DFT results

Task: estimate the r2SCAN result for an O atom (bonded to 2 In and 1 Ga at 1.90 to 2.05 Å) in amorphous In-Ga mixed oxide with a molar In-to-Ga ratio of 1:1 (pristine, quenched model 7) (remark: such values missed their lab check; a learned potential made the glass).
Answer: ¹⁷O NMR quadrupolar coupling parameter C_Q 2.03 MHz and quadrupolar asymmetry parameter η<sub>Q</sub> 0.28